tetragonal V8Au (space group I4/mmm), ε_[001] = +2%, uniaxial by GGA-PBEsol → density of states N(E) averaged over approximately EF ± 0.2 eV 0.999 states/eV per atom, strain energy Es 3.128 meV per atom, uniaxial stress (+ tensile, − compressive) 3.800 GPa
rhombohedral Mn2Pd4InSn (space group R-3m), ferromagnetic (10-10) sheets with alternating magnetization by vdW-DF-cx → net spin moment 0.00 μB/atom
monoclinic ZrNi3Ge2Si2 (space group Pm), strained +3.6% in shear between [010] and [100] by HSE → density of states N(E) averaged over approximately EF ± 0.2 eV 0.257 states/eV per atom, strain energy Es 3.636 meV per atom, shear stress τ 2.249 GPa
monoclinic Si2H2Cl4 (space group P21/c), uniaxial [001] strain of +1.5%, laterally clamped by DFT-LDA → theoretical bandgap energy 4.32 eV